First-principles data

| Compound | Symmetry | System | Functional | Remark | Result | experimental value |
|---|---|---|---|---|---|---|
| Hf$_8$CN$_4$ | R$\bar{3}$m, rhombohedral | $\mathrm{S_{N}}$ (site 2 of 2), 1 of 8 replaced | DFT (PBEsol) | - | N(E) within ~0.4 eV of E$_F$ 0.444 states/eV per atom | - |
| MgCN$_2$ | R$\bar{3}$m, rhombohedral | - | vdW-DF2 | - | average volume per atom 11.3 Å³ per atom | - |
| AuSn2Sb | R-3m | (10-10) surface, 4.8 Å film | hybrid DFT (HSE06) | doubtful: it includes the strain energy of another functional's geometry | γ$_{surf}$ 0.33 J/m^2 | - |
| Y$_3$Au$_4$Si$_4$ | Immm, orthorhombic | - | hybrid DFT (HSE06) | - | N(E) within ~0.4 eV of E$_F$ 0.285 states/eV per atom | - |
| BaRhTeO$_6$ | - | film with its surfaces parallel to the (11$\bar{2}$0) planes, thickness ≈ 8 Å, indices referred to the ordered cell, S substituted for the outermost O | HISS | doubtful: this k-mesh is coarse for a metal | work function Φ 6.05 eV | - |
| Ag2HgGeO2Te2 | C2 | - | DFT (r2SCAN) | - | average volume per atom 21.8 Å³ per atom | - |
| Pd$_2$Cu | I4/mmm, tetragonal | - | PET-OMat-S (machine-learned potential) | - | average volume per atom 14.2 Å³ per atom | - |
| Sr$_3$Ta$_2$O$_7$ | I4/mmm, tetragonal | neutral $\mathrm{B_{i}}$, simulation box of 24 atoms | DFT (r2SCAN) | - | maximum host-atom displacement 1.736 Å | - |
| Ni3Te2Se4 | C2/m | (010) surface, 7.3 Å film | r2SCAN+rVV10 | - | work function Φ 5.15 eV | - |
| CaCu2Ge | P63/mmc | - | DFT (r2SCAN) | - | ΔH$_f$ -0.30 eV per atom | - |
| Sn$_3$GeS$_4$Se$_4$ | Pm, monoclinic | nanosheet, 2L | HSEsol | - | calculated minimum direct band gap 1.234 eV | - |
| Ta$_4$NiPt | I422, tetragonal | - | PET-OMat-S (machine-learned potential) | - | G$_{Hill}$ 87.57 GPa; Hill Young's modulus E$_H$ 232.1 GPa; formation energy referenced to the I4/mcm phases of Ta$_2$Ni and Ta$_2$Pt -2.362 meV/atom; ν$_H$ 0.325; aggregate compressional wave velocity V$_P$ 4.573 km s⁻¹; polycrystalline transverse sound velocity 2.327 km s⁻¹ | - |
| AuGaTe2 | I-42d | neutral Au vacancy, 32-atom cell, from the pure elements | DFT (r2SCAN) | - | formation energy E$_f$ 0.01 eV | - |
| La2Ni4AgGe3 | C222 | - | DFT (PBEsol) | - | N(E) within ~0.4 eV of E$_F$ 0.719 states/eV per atom | - |
| LiLaGe2 | Pnma | neutral Li vacancy, 32-atom cell | AM05 | - | N(E) within ~0.4 eV of E$_F$ 0.292 states/eV per atom | - |
| Zr$_5$Ga$_3$(101) | I4/mcm, tetragonal | 4.8 Å thin film | hybrid DFT (HSE06) | - | calculated electronic band gap 0.00 eV | bulk Zr5Ga3 (phase not stated): band gap 0 eV (a metal, no gap) |
| V8Au | I4/mmm | (100) surface, 4.4 Å film | hybrid DFT (HSE06) | - | work function Φ 3.67 eV | - |
| Pb4Cd2TeSSe4 | C2, no. 5 | - | WC | - | calculated electronic band gap 0.23 eV | - |
| Al$_3$GaO$_4$ | C2, monoclinic | - | DFT (PBEsol) | - | mean bond length at the Ga site for 4-fold coordination 2.069 Å; mean bond length at the Al site for 4-fold coordination 1.914 Å | - |
| MgPd$_2$Ga(110) | Fm$\bar{3}$m, cubic | 4.4 Å thin film | DFT (r2SCAN) | - | N(E) within ~0.2 eV of E$_F$ 0.453 states/eV per atom | - |
| MnNi$_2$ | - | film with its surfaces parallel to the (001) planes, approximately 11 Å thick, {100} in cubic notation | DFT (r2SCAN) | - | N(E) within ~0.2 eV of E$_F$ 0.658 states/eV per atom; spin polarization ratio near the Fermi energy -59.13 %; largest atomic spin magnetic moment 4.007 μ_B | - |
| Bi$_{10}$Te$_3$ | R$\bar{3}$m, rhombohedral | neutral $\mathrm{V_{Bi}}$ (site 2 of 5), 52-atom cell, Bi-rich growth conditions | DFT (LDA) | doubtful: it includes the strain energy of another functional's geometry | formation energy E$_f$ 1.90 eV | - |
| Mg$_2$InBi(001) | Pmmn, orthorhombic | 10.5 Å thin film | DFT (PBEsol) | - | γ$_{surf}$ 0.40 J/m^2 | - |
| Y2Pt3AlGe4 | P-4m2 | In substituting for Ge (site 3 of 3), 1 in 16 | hybrid DFT (HSE06) | - | substitution energy E$_{sub}$ 1.08 eV | - |
| V$_3$Co$_{13}$ | Amm2, orthorhombic | neutral $\mathrm{v_{Co}}$ (site 7 of 7), simulation box of 32 atoms | WC | doubtful | N(E) within ~0.4 eV of E$_F$ 1.274 states/eV per atom; net μ$_{spin}$ per cell 20.35 μ_B; largest atomic spin magnetic moment 1.441 μ_B | - |
| SrNi$_4$Cu$_8$ | I4/mmm, tetragonal | $\mathrm{Co_{Cu}}$ (9-fold site), Co doping level: 12.5% | hybrid DFT (HSE06) | - | N(E) within ~0.4 eV of E$_F$ 0.269 states/eV per atom; spin polarization ratio near the Fermi energy -1.72 %; net μ$_{spin}$ per cell 4.77 μ_B; largest atomic spin magnetic moment 2.322 μ_B | - |
| Co$_2$NiCu(11$\bar{2}$0) | R3m, rhombohedral | 6.2 Å thin film | SevenNet-0 (machine-learned potential) | - | γ$_{surf}$ 2.04 J/m^2 | - |
| Ca$_8$AuBi$_5$ | I$\bar{4}$, tetragonal | - | DFT (PBEsol) | - | ΔH$_f$ -0.88 eV per atom | - |
| AgAuCu$_2$In$_8$ | I4/mmm, tetragonal | - | SevenNet-l3i5 (machine-learned potential) | - | bulk elastic modulus 53 GPa | - |
| Nb$_4$VIr$_5$(110) | P4/mmm, tetragonal | 8.0 Å thin film | hybrid DFT (HSE06) | - | calculated electronic band gap 0.00 eV | - |
| LaIrZn | P$\bar{6}$m2, hexagonal | - | GAM | doubtful: it relaxed to a cell whose proportions differ from the given one's by over 8% | N(E) within ~0.2 eV of E$_F$ 0.556 states/eV per atom; mean Fermi speed 3.800 10⁵ m/s | - |
| Sc$_6$InS$_4$ | P2$_1$/m, monoclinic | neutral $\mathrm{Sc_{i}}$, 44-atom supercell, referenced to the pure elements | DFT (PBEsol) | - | formation energy E$_f$ 3.31 eV | - |